First-principles data

GGA-PBEsol predicts that orthorhombic AlAsK2NaP (space group Ima2, no. 46) has an electron band mass of 0.17 m_e. r²SCAN gives the (11-20) face of trigonal N3NbTiZr (space group P3m1, no. 156) (7.7 Å slab) a density of states N(E) averaged over approximately EF ± 0.2 eV of 0.465 states/eV per atom. PW91 gives the (001) face of monoclinic Au2Cu3 (space group C2/m, no. 12) (11.1 Å slab) a vacuum work function of 4.54 eV. PET-OMAD-S (machine-learned potential) predicts that orthorhombic HfS4Sn (space group Imma, no. 74) has a bulk modulus K of 43 GPa.